Simulation summary

Compound; Space group; System; Method; Result
WAl₂; Cmcm, No. 63; -; LAK; density of states within about 0.2 eV of the Fermi level 0.229 states/eV per atom
TaW₂; Fd-3m, No. 227; lattice fixed to that of TaV₂; AM05; density of states within about 0.2 eV of the Fermi level 0.917 states/eV per atom
Ca₂AgSi; Fm-3m, No. 225; -; HSE06; "density of states within about 0.2 eV of the Fermi level 0.347 states/eV per atom; mean Fermi velocity 6.303 10⁵ m/s; shear modulus (Hill average) 22.64 GPa; Young's modulus (Hill average) 58.43 GPa; elastic constant C11 60.31 GPa; elastic constant C12 39.57 GPa"
HfRhCuSi₂; I-4m2, No. 119; -; r2SCAN; "density of states within about 0.2 eV of the Fermi level 0.415 states/eV per atom; Drude plasma energy (mean over directions) 3.860 eV; Drude plasma energy (in the basal plane) 3.684 eV; Drude plasma energy (along c) 4.191 eV; resistivity times mean free path, ρλ (mean over directions) 15.91 10⁻¹⁶ Ω m²; resistivity times mean free path, ρλ (in the basal plane) 16.92 10⁻¹⁶ Ω m²"
IrNi₇; Fm-3m, No. 225; -; LDA (VWN); "density of states within about 0.2 eV of the Fermi level 1.881 states/eV per atom; spin polarisation near the Fermi level -45.71 %; largest spin moment on one atom 0.775 μB"
MoCo₂B₂; I4/mmm, No. 139; -; HSE06; density of states within about 0.2 eV of the Fermi level 0.392 states/eV per atom
SnSe (tin selenide); Fmm2, No. 42; at 1 gigapascals; LDA; "density of states within about 0.2 eV of the Fermi level 0.104 states/eV per atom; mean Fermi velocity 5.577 10⁵ m/s"
HfSb2; P4/nmm; -; TPSS; density of states within about 0.2 eV of the Fermi level 0.380 states/eV per atom
W₃V; Cmmm, No. 65; -; PBEsol; "density of states within about 0.2 eV of the Fermi level 0.481 states/eV per atom; mean Fermi velocity 6.245 10⁵ m/s; shear modulus (Hill average) 128.5 GPa; Young's modulus (Hill average) 335.9 GPa; Poisson's ratio (Hill average) 0.307; longitudinal speed of sound in a polycrystal 5.267 km/s"
Lu₂SbO₂; I4/mmm, No. 139; -; r2SCAN; "density of states within about 0.2 eV of the Fermi level 0.116 states/eV per atom; Drude plasma energy (mean over directions) 4.995 eV; Drude plasma energy (in the basal plane) 6.113 eV; Drude plasma energy (along c) 0.332 eV; resistivity times mean free path, ρλ (mean over directions) 24.13 10⁻¹⁶ Ω m²; resistivity times mean free path, ρλ (in the basal plane) 16.11 10⁻¹⁶ Ω m²"
CsCl-type cobalt monosilicide; Pm-3m, No. 221; -; LDA; "density of states within about 0.2 eV of the Fermi level 1.019 states/eV per atom; mean Fermi velocity 2.559 10⁵ m/s; spin polarisation near the Fermi level -25.87 %; largest spin moment on one atom 0.183 μB"
AgSn; Pmma, No. 51; lattice fixed to that of AgAl; PBEsol; "density of states within about 0.2 eV of the Fermi level 0.315 states/eV per atom; mean Fermi velocity 10.62 10⁵ m/s; Drude plasma energy (mean over directions) 9.090 eV; resistivity times mean free path, ρλ (mean over directions) 8.041 10⁻¹⁶ Ω m²"